Within r2SCAN, Pb3STeSe (C2/m) ((100)-plane biaxial strain: -1.2%) is found to have a mean electron effective mass of 0.16 electron masses.
Within PBEsol, GaAgMg2SeO3 (Cm) (remark: without LO-TO splitting) is found to have a highest zone-center phonon frequency of 601 cm⁻¹.
Within PBEsol, CuCoY4S2 (Amm2) ((001)-plane biaxial strain: +3%) is found to have a density of states within about 0.2 eV of the Fermi level of 0.622 states/eV per atom, an energy relative to the unstrained cell of 19.54 meV/atom and a mean in-plane stress, positive in tension of 4.893 GPa.
Within rVV10, C14H24N2NiO15P4 (C2/c) ((001) biaxial strain, ε_∥ = +2%, ε_⊥ = 0) is found to have a net magnetic moment of 0.03 μB per atom.
Within PET-OMat-S (machine-learned potential), AlNiMg2 (P63/mmc) is found to have a volume of 16.9 Å³ per atom.
Within PBEsol, ScNiO3 (Pnma) (no spin) is found to have a computed band gap of 0.00 eV.
Nb15In (Pm-3m) was studied in MACE-MPA-0 (machine-learned potential), where its volume equals 18.4 Å³ per atom.
Within PBEsol, Zr2Y2O7 (C2/m) is found to have a volume of 16.1 Å³ per atom.
Within HSE06, ScTlF6 (R-3) is found to have a computed band gap of 6.30 eV.
Within r2SCAN, AlNi7Ge2 (I4/mmm) ((001)-plane biaxial strain: +1.5%) is found to have a lattice constant a of 3.743 Å, a lattice constant c of 17.66 Å, a density of 7.826 g/cm³, a mean distance to the nearest neighbour of 2.360 Å, a shortest distance from Al to its first shell of neighbours of 2.476 Å and a longest distance from Al to its first shell of neighbours of 2.646 Å.
TiMg6O8 (Fm-3m) was studied in HSE06, where its lowest optical phonon at the zone centre (negative if imaginary) equals 191.9 cm⁻¹.
Nb2AlN (P63/mmc) was studied in PET-OMat-S (machine-learned potential), where its volume equals 14.3 Å³ per atom.